At the DFT (PBEsol) level, Sr6PtBi2 [P-62m] shows a formation energy of -0.69 eV/atom. According to HSE06 hybrid DFT, the Ca2Pd3Sb (10-10) surface [P6_3/mmc] (14.5 Å thin film) has a calculated band-gap energy of 0.00 eV. At the BEEF-vdW level, TaNi6In [P4/mmm] (remark: doubtful: the average over energy may be far from the value at the Fermi level itself, and can even change the other way) shows a mean density of states in a window of roughly ±0.4 eV centred on E_F of 0.412 states/eV per atom. At the r2SCAN meta-GGA level, the Nb4CuGaC2 (11-20) surface [P-6m2] (6.2 Å thin film) (remark: doubtful: it includes the strain energy of another functional's geometry) shows an E_surf of 2.43 J/m2.